Calculated properties

r²SCAN+rVV10 with HSE06 band edges run on Sr3BiN(110) [Pm-3m] covered by Hf(10-10) [P63/mmc] (remark: this method failed a lab check: a barrier's change between two metals on one substrate) finished: p-type Schottky barrier = -0.08 eV